Within GGA-PBEsol, Ir (Fm-3m, No. 225) (stretched along [110], otherwise unconstrained) (remark: not checked against measurements; in r2SCAN an instability sets in before the peak) is found to have a nominal tensile strain at the stress maximum of 10 %.